Q: What does harmonic transition-state theory on RPBE//rev-vdW-DF2 give for bond scission in adsorbed CCCC to give 2 C2* on Mo(321)?
A: The base-10 logarithm of the forward reaction rate constant in s⁻¹ at 200 °C is 11.0, the base-10 logarithm of the forward reaction rate constant in s⁻¹ at 300 °C is 11.3, the base-10 logarithm of the forward reaction rate constant in s⁻¹ at 400 °C is 11.6 and the log10 of the reverse rate coefficient in s⁻¹ per surface site at 300 °C, for unit coverages of the reacting species is 1.3.

Q: What does harmonic transition-state theory on RPBE//rev-vdW-DF2 give for Ti(NH2)Br(ads) → Ti(NH)Br(ads) + H(ads) on TiN(100) with mixed N/Ti termination (remark: the barrier may be too low, as DFT didn't follow the whole path)?
A: The base-10 logarithm of the forward reaction rate constant in s⁻¹ at 200 °C is 5.4, the base-10 logarithm of the forward reaction rate constant in s⁻¹ at 300 °C is 6.7, the base-10 logarithm of the forward reaction rate constant in s⁻¹ at 400 °C is 7.6 and the log10 of the reverse rate coefficient in s⁻¹ per surface site at 300 °C, for unit coverages of the reacting species is 10.3.

Q: What does harmonic transition-state theory on rev-vdW-DF2 give for *CCN → *C2 + *N over Ru(0001) (remark: this method missed its lab check on barriers)?
A: The base-10 logarithm of the forward reaction rate constant in s⁻¹ at 200 °C is 1.2, the base-10 logarithm of the forward reaction rate constant in s⁻¹ at 300 °C is 3.1, the base-10 logarithm of the forward reaction rate constant in s⁻¹ at 400 °C is 4.4 and the log10 of the reverse rate coefficient in s⁻¹ per surface site at 300 °C, for unit coverages of the reacting species is -4.2.

Q: What does harmonic transition-state theory on rev-vdW-DF2 give for SiH2Br* → SiH2* + Br* on the Si/Ti-terminated C54-TiSi2(131) surface (lattice parameters a < b < c) (remark: this method missed its lab check on barriers)?
A: The base-10 logarithm of the forward reaction rate constant in s⁻¹ at 200 °C is 12.5, the base-10 logarithm of the forward reaction rate constant in s⁻¹ at 300 °C is 12.5, the base-10 logarithm of the forward reaction rate constant in s⁻¹ at 400 °C is 12.5 and the log10 of the reverse rate coefficient in s⁻¹ per surface site at 300 °C, for unit coverages of the reacting species is 4.9.

Q: What does harmonic transition-state theory on optB88-vdW//rev-vdW-DF2 give for the reaction Rh(acac)(cod)* → Rh(cod)* + acac* on Rh(111) precovered with 3.8 NH per nm² (1.57 nm² cell, acac: acetylacetonate, cod: 1,5-cyclooctadiene) (remark: the same calculation in rev-vdW-DF2 missed its lab check on clean surfaces' barriers; DFT didn't follow the whole path; may be too fast, as any rise to the separated fragments isn't counted)?
A: The base-10 logarithm of the forward reaction rate constant in s⁻¹ at 200 °C is 9.6, the base-10 logarithm of the forward reaction rate constant in s⁻¹ at 300 °C is 10.3 and the base-10 logarithm of the forward reaction rate constant in s⁻¹ at 400 °C is 10.8.

Q: What does harmonic transition-state theory on rev-vdW-DF2 give for the reaction Ir(CH2CHCH2)3* + O* → Ir(CH2CHCH2)2(CH2CHCH)* + OH* on Ir(111) (remark: this method missed its lab check on barriers)?
A: The log10(kf/s⁻¹) at 200 °C, per site at unit coverages is 5.0, the log10(kf/s⁻¹) at 300 °C, per site at unit coverages is 6.4, the log10(kf/s⁻¹) at 400 °C, per site at unit coverages is 7.4 and the log10 of the reverse rate coefficient in s⁻¹ per surface site at 300 °C, for unit coverages of the reacting species is -13.9.

Task: estimate the harmonic transition-state theory on rev-vdW-DF2 result for the reaction SiClF2* → SiClF* + F* on Si-terminated Mo5Si3(110) (remark: this method missed its lab check on barriers).
Answer: base-10 logarithm of the forward reaction rate constant in s⁻¹ at 200 °C 6.7, base-10 logarithm of the forward reaction rate constant in s⁻¹ at 300 °C 7.8, base-10 logarithm of the forward reaction rate constant in s⁻¹ at 400 °C 8.5 and log10 of the reverse rate coefficient in s⁻¹ per surface site at 300 °C, for unit coverages of the reacting species 8.4

Q: What does harmonic transition-state theory on rev-vdW-DF2 give for the reaction cyclo[C(CH2)CHCHCHCH]* → cyclo[C(CH)CHCHCHCH]* + H* on Si-terminated PtSi(011) (axes b < a < c) (remark: this method missed its lab check on barriers)?
A: The base-10 logarithm of the forward reaction rate constant in s⁻¹ at 200 °C is -6.0, the base-10 logarithm of the forward reaction rate constant in s⁻¹ at 300 °C is -2.5, the base-10 logarithm of the forward reaction rate constant in s⁻¹ at 400 °C is -0.1, the log10 of the reverse rate coefficient in s⁻¹ per surface site at 300 °C, for unit coverages of the reacting species is 1.3 and the log10 of the reaction probability per gas-surface collision at 300 °C is 0.0.